* beta-Si3N4, neutral native Si interstitial (Si_i), 28-atom cell: TPSS theoretical largest spacing between adjacent energy levels near the Fermi level 1.788 eV, theoretical energy gap between occupied and unoccupied states 1.127 eV; vs experimental value: undoped Si3N4 (amorphous): band gap 5.0 eV (approximate value)
* CdZn5S3Se3 [P3m1]: DFT-PBEsol theoretical largest spacing between adjacent energy levels near the Fermi level 0.751 eV, theoretical energy gap between occupied and unoccupied states 0.751 eV